Calculated properties

[r²SCAN] amorphous In-Zn oxide (In:Zn = 1:1), O atom (bonded to 2 In and 2 Zn; 3.62 Å from the defect) at interstitial H (charge -1; as a hydroxyl; nearest metals Zn at 2.3 Å, Zn at 2.5 Å, In at 2.8 Å, Zn at 3.3 Å and In at 3.3 Å) (remark: such values missed their lab check; a learned potential made the glass; it may ionize in a larger cell; metals trap two of the electrons, and in HSE06 such forms are almost never as stable as charge +1): ¹⁷O quadrupolar coupling constant C_Q = -2.26 MHz, quadrupolar asymmetry parameter ηQ = 0.24
[HSE06-D3(BJ)//r2SCAN+rVV10] (-111)-oriented HfF4 surface, reaction Hf(acac)* + F* + Hacac(g) → Hf(acac)2* + HF(g) at a top Hf atom (originally bonded to 6 F), 1.78 nm² supercell (remark: not checked against measurements): ΔE_rxn for the ligand-uptake step = -0.50 eV
[DD-PBE0 on HSE06 geometries] alpha-aluminum(III) oxide [R-3c], iridium interstitial defect, charge +2, spin 1/2, about Ci symmetry, nucleus: O with 4 Al at 1.85 to 1.99 Å, 4.68 Å from the atom with the most spin, mean of 2 alike: a_iso(¹⁷O) = -4.80 MHz, anisotropic part b of the ¹⁷O hyperfine interaction (A∥ = a_iso + 2b) = -0.86 MHz, ¹⁷O quadrupolar coupling constant CQ = 2.30 MHz, integrated spin magnetization in the atom's Voronoi volume = 0.005 electrons
[r²SCAN] amorphous In-Zn-O with In:Zn = 1:5, O atom (bonded to 2 In and 2 Zn; 3.00 Å from the defect) at interstitial H (charge -1; as a hydroxyl; nearest metals Zn at 2.4 Å, Zn at 2.4 Å, Zn at 2.6 Å, Zn at 2.8 Å and In at 2.9 Å) (remark: such values missed their lab check; a learned potential made the glass; it may ionize in a larger cell; metals trap two of the electrons, and in HSE06 such forms are almost never as stable as charge +1): ¹⁷O quadrupolar coupling constant C_Q = 2.97 MHz, quadrupolar asymmetry parameter ηQ = 0.05
[PBEsol] α-cristobalite SiO2(101) with 4.9 single silanols per nm², band of the Si-O stretch of OH bonded to Si (mixed with the motion of the slab's own bonds; 2 modes per cell) at the reacting site before the step O-HfBr3* + NH3 → O-HfBr2(NH2)* + HBr (earlier: HfBr4 binds at O-H and loses Br as HBr), 1.6 nm² cell (remark: such values missed their lab check in r2SCAN+rVV10): intensity-weighted mean harmonic frequency = 964 1/cm
[PBEsol on r2SCAN geometries] an extra Bi atom in amorphous NbN, relaxed from the largest voids, mean over sites (remark: the same calculation in r2SCAN missed its lab check; a learned potential made the glass; a lower path may be missing; the glass settled further at some sites; other atoms move most in some hops; single hops understate the barrier to diffusion): activation energy of the lowest-barrier elementary jump = 3.06 eV, dissolution energy at the saddle point of the lowest-barrier hop, relative to bulk Bi = 5.28 eV
[rev-vdW-DF2] SiH2Cl adsorbed on a Ni/Si-terminated NiSi(111) slab already carrying 1.3 iPr-amd per nm², 1.54 nm² cell, iPr-amd: N,N'-diisopropylacetamidinate (remark: this method missed its lab check on clean surfaces; the clean surface's cell may differ in width): adsorption energy penalty vs. the clean surface (positive = weaker binding) = 0.08 eV
[r2SCAN+rVV10] H-terminated Si(100)-(2×1) (one H per dimer atom), band of the antisymmetric Hf-O stretch of O bonded to C and Hf (mixed with the O-C stretch of CH3 bonded to O; one mode per cell) at the reacting site after the step Si-H* + Hf(OMe)4 → Si-Hf(OMe)3* + MeOH, 1.2 nm² surface cell (remark: the product may have lower forms): average bond length for the stretching mode = 1.905 angstrom, Cartesian spring constant between the bonded atoms along the internuclear axis = 25.4 eV/Å²
[HSE06] monolayer penta-PdS2 (free-standing) containing Co_Pd (remark: a hybrid suits the metal reservoir poorly; not checked against measurements): formation energy when neutral (from hcp Co and fcc Pd) = 0.22 eV
[r2SCAN ΔSCF on r2SCAN+rVV10 geometries] uncovered (0001) face of ruthenium, N atom (bonded to 2 C and Mo, and to Ru of the surface) of intact adsorbed Mo(NtBu)2(NMe2)2, surface coverage 0.63 nm⁻² (remark: not checked against measurements; partly dissociated, with a bond stretched by over 18%): core-level N 1s binding-energy shift (relative to N bonded to 2 C and Mo in gaseous Mo(NtBu)2(NMe2)2, after adding the adsorbate-free surface's work function) = -0.14 eV, initial-state part of the N 1s shift (relative to N bonded to 2 C and Mo in gaseous Mo(NtBu)2(NMe2)2, after adding the adsorbate-free surface's work function) = 1.99 eV, final-state (screening) part of the N 1s shift (relative to N bonded to 2 C and Mo in gaseous Mo(NtBu)2(NMe2)2, after adding the adsorbate-free surface's work function) = -2.13 eV
[r²SCAN] orthorhombic MgZnO2 [Pmc21], calcium substituting for zinc, ordered alloy (remark: this charge state isn't settled): r_min(Ca–O), charge state q = 0 = 2.19 angstrom, off-center distance of the Ca dopant, charge state 0 = 0.09 angstrom
[optB86b-vdW] bilayer of α-In2Se3-type Al2Se3 (fourfold side down) sliding from AbBcA BcCaB to AbBcA CaAbC stacking, atomic planes listed from the bottom, A/B/C for anions and a/b/c for cations (remark: not checked against measurements; rough, as the gap is nearly or fully closed; sensitive to the choice of valence shells): interlayer binding energy (in AbBcA BcCaB stacking) = 19.86 meV/Å², peak interlayer shear stress (out of AbBcA BcCaB stacking) = 320 MPa
[PBEsol on HSE06 geometries] monoclinic zirconium(IV) oxide, vacancy–tantalum defect pair (Va(O)–Ta(Zr)), charge 0, spin 1/2, on the O site with 4 Zr at a mean 2.21 Å, about C1 symmetry, nucleus: Zr with 6 O at 2.04 to 2.31 Å, 3.32 Å from the atom with the most spin (remark: not checked against measurements): ⁹¹Zr quadrupole coupling constant CQ = -26.3 MHz
[r2SCAN with half a core hole] amorphous In-Ga-Zn oxide (In:Ga:Zn = 2:1:1), O atom (neighbours Ga at 1.80 Å (which has 4 O), Zn at 2.07 Å (5 O), In at 2.12 Å (5 O)), defect-free, quenched sample 6, 1 eV broadening, energy scale calibrated to ZnO's measured peak (remark: not checked against measurements; a learned potential made the glass): O K-edge XANES peak height (absolute cross section, peak 1 of 2) = 1.40 Mb, oxygen K-edge photoabsorption cross section at peak 2 of 2 = 0.88 Mb
[LAK on r2SCAN geometries] amorphous In-Ga-O with In:Ga = 1:2, Ga atom (bonded to 5 O; 2.36 Å from the defect) at interstitial H (charge -1; as a hydroxyl; nearest metals Ga at 2.4 Å, In at 2.8 Å, Ga at 2.9 Å, Ga at 3.1 Å and Ga at 3.4 Å) (remark: such values missed their lab check; a learned potential made the glass; metals trap two of the electrons, and in HSE06 such forms are almost never as stable as charge +1): nuclear quadrupole coupling constant C_Q of ⁷¹Ga = 17.5 MHz
[LDA] In2S3 bilayer (α-In2Se3 type) with the upper layer fourfold side down on the lower layer fourfold side up, sliding from AcBbA BcCaB to AcBbA CaAbC, at 1 GPa vertical pressure, sites listed from the bottom up, capitals for anions (remark: not checked against measurements): monolayer C11^2D = 82.9 N/m, monolayer C12^2D = 33.3 N/m
[r2SCAN ΔSCF] beta-gallium sesquioxide, titanium–beryllium defect pair (Ti(Ga)–Be(Ga)), charge 0, on the Ga site with 4 O at 1.84 to 1.87 Å and the Ga site with 6 O at 1.94 to 2.08 Å, atom: O with 1 Ti at 1.81 Å, 1 Be at 1.87 Å and 1 Ga at 2.03 Å, 1.8 Å from the defect (remark: such values missed their lab check): O 1s core-level shift relative to the same site in the perfect crystal = -0.13 eV, O 1s XPS chemical shift vs. the mean of all oxygen sites in the defect-free crystal = -0.36 eV, initial-state term of ΔEB(O 1s) (defective minus perfect crystal, same site) = 0.24 eV, core-hole screening component of the oxygen 1s XPS chemical shift vs. the same crystallographic site in the defect-free crystal = -0.37 eV
[r²SCAN] cubic elemental rhodium [Fm-3m], pair of substitutional copper (replacing rhodium) and interstitial nitrogen atoms, cell with 108 lattice sites, defect–defect distance 3.32 Å, 3 bridging host atoms, N 6-fold coordinated to Rh (remark: not checked against measurements): binding energy of the complex (positive if association is favoured) = 0.176 eV
[RPBE//rev-vdW-DF2] Ir(CH2CHCH2)* → Ir* + CH2CHCH2* on the Ir(100) surface (remark: an earlier saddle may be higher): transition-state energy relative to the adsorbed reactant = 0.63 eV
[r2SCAN ΔSCF on r2SCAN+rVV10 geometries] bare Cu(111), O atom (bonded to H and P; one of 2 alike) of intact adsorbed BuPO3H2, coverage 0.67 per nm² (remark: its lab check passed, but had no case like this): binding energy of the O 1s photoemission line (zero at the Fermi level, calibrated using one measured line) = 533.04 eV
[r²SCAN] amorphous In-Ga-Zn oxide (In:Ga:Zn = 1:1:2), Ga atom (bonded to 4 O; 3.18 Å from the defect) at two interstitial H from a split H2 (charge 0; as one H on metal and a hydroxyl; the metals nearest to either H are Zn at 1.6 Å, Zn at 2.5 Å, In at 2.6 Å, In at 2.6 Å and In at 2.8 Å) (remark: such values missed their lab check; a learned potential made the glass): nuclear quadrupole coupling constant C_Q of ⁷¹Ga = 22.7 MHz, quadrupolar asymmetry parameter ηQ = 0.42
[HSE06] monoclinic HfO2 [P21/c], Sc on Hf's site next to interstitial Li, charge +1, spin 1/2, about C1 symmetry, nucleus: O with 3 Hf at 2.04 to 2.16 Å, 2.73 Å from the atom with the most spin (remark: the sign means little, as η is near 1): ¹⁷O quadrupolar coupling constant CQ = 0.99 MHz, electric field gradient asymmetry parameter = 0.95
[RPBE//rev-vdW-DF2] Al(C2H5)2Cl adsorbed on Al-terminated Ni2Al3(10-11) (remark: the same calculation in rev-vdW-DF2 missed its lab check on binding energies): ΔG_ads (harmonic approximation, 200 °C, 10 Pa) = 0.42 eV, ΔG_ads (harmonic approximation, 300 °C, 10 Pa) = 0.68 eV, ΔG_ads (harmonic approximation, 400 °C, 10 Pa) = 0.94 eV
[r2SCAN+rVV10] monoclinic (P21/c) ZrO2 with Ge on 3.12% of the cation sites and Ce on 3.12% of the cation sites, stress-free, one quasi-random Zr30GeCeO64 cell: lattice angle β = 99.0 deg, V per cation = 35.30 Å3
[r2SCAN+rVV10] uncovered (111) face of aluminum, O atom (bonded to 3 Al of the surface) of reacted RuO4 (split into O3Ru (on Al) and O (on Al)), surface coverage 0.91 nm⁻² (remark: other products may be lower): shortest O–Al_surf bond distance = 1.83 angstrom, O-Al bond length to surface (max) = 1.87 angstrom, Δz above the uppermost heavy atom of the adsorbate-free surface = 0.9 angstrom
[r²SCAN] diamond (carbon), hydrogen–beryllium defect pair (H(i)–Be(C)), μ_tot(q = 0) = 1 μB, μ_tot(q = -1) = 0 μB: mass-weighted lattice relaxation ΔQ between the 0 and -1 charge states = 0.38 amu^½ Å, maximum atomic displacement between charge states 0 and -1 = 0.08 angstrom
[PBEsol ΔSCF on r2SCAN+rVV10 geometries] pristine TiN (100) facet, O atom (in C11H10Co2O5; bonded to C, and to Ti of the surface; O-C 1.21 Å, O-surface Ti 2.08 Å) of the adsorbed product of the step CCTBA → CO* + C11H10Co2O5* (CCTBA dissociates at its Co-C bond), surface coverage 0.86 nm⁻² (remark: its lab check passed, but had no case like this; the product may have lower forms): binding energy of the O 1s photoemission line (zero at the Fermi level, calibrated using one measured line) = 532.35 eV
[transition-state theory on RPBE//r2SCAN+rVV10] GaN(0001) with three NH2 and one NH3 per four top-layer Ga atoms, one on each, etch step *Ga + *NH2 + HI(g) → *Ga-I + NH3(g) (HI turning NH2 into NH3), 1.05 nm² supercell (remark: not checked against measurements; a higher saddle may lie on the way; the polar slab has an unscreened field; the saddle covers only a later part of the step; the saddle may be that of another motion): common logarithm of the reaction frequency per free site in s⁻¹ at 25 °C, gas supplied at 1 Torr = -9.2, common logarithm of the reaction frequency per free site in s⁻¹ at 250 °C, gas supplied at 1 Torr = -4.8, common logarithm of the reaction frequency per free site in s⁻¹ at 600 °C, gas supplied at 1 Torr = -2.5, log10 of the barrier-crossing rate constant in s⁻¹ from the initial state, 25 °C = -5.5, log10 of the barrier-crossing rate constant in s⁻¹ from the initial state, 250 °C = 2.0, log10 of the barrier-crossing rate constant in s⁻¹ from the initial state, 600 °C = 5.9
[r2SCAN on HSE06 geometries] cubic yttrium sesquioxide, germanium–calcium defect pair (Ge(Y)–Ca(Y)), charge +1, spin 1/2, on the Y site with 6 O at a mean 2.28 Å and the Y site with 6 O at a mean 2.28 Å, about C1 symmetry, nucleus: O with 2 Y at 2.23 to 2.29 Å and 1 Ca at 2.38 Å, with the most spin (remark: in a test radical the isotropic part was over 25% off the all-electron value): a_iso(¹⁷O) = -87.9 MHz, anisotropic part b of the ¹⁷O hyperfine interaction (A∥ = a_iso + 2b) = -116 MHz
[HSE06 ΔSCF on r2SCAN geometries] amorphous indium gallium zinc oxide with an atomic ratio of In:Ga:Zn = 3:2:1, O atom (neighbours Ga at 1.85 Å (which has 4 O), In at 2.15 Å (5 O), In at 2.28 Å (6 O)), defect-free, melt-quenched sample 6 (remark: not checked against measurements; a learned potential made the glass): core-electron binding energy shift ΔCEBE of O 1s from the O mean in the defect-free film = 0.01 eV
[rev-vdW-DF2 on r2SCAN+rVV10 geometries] non-crystalline In2O3, reaction In-O + H2S → In-SH + H-O of one molecule with one In-O bond, one representative bond, d(In–O) = 2.15 Å, forming ∠In–O–In = 90° and 119°, attacked In bound to 6 O, leaving O to 3 In (remark: the same calculation in r2SCAN+rVV10 missed its lab check on reaction energies; a learned potential made the glass; other bonds change too; the search is unsure in glasses with a metal; the molecule falls apart with no barrier): overall reaction energy from the free gas molecule and guest-free glass to the product (negative if downhill) = 1.90 eV
[LAK ΔSCF on r2SCAN geometries] InGaZnO4 (amorphous, low density, 5.24 g/cm³), Ga atom (neighbours O at 1.80, 1.84, 1.85 and 1.91 Å; nearest metal In at 3.11 Å; 3.76 Å from the defect) at interstitial H (charge +1; as a hydroxyl; nearest metals Ga at 2.4 Å, Ga at 2.6 Å, In at 2.8 Å, In at 3.1 Å and Zn at 3.3 Å) (remark: not checked against measurements; a learned potential made the glass; includes a lasting rearrangement of the glass; without the cell's charged background, about 0.2 eV higher per unit of positive charge): core-electron binding energy shift ΔCEBE of Ga 2p from the Ga mean in the defect-free film = 0.31 eV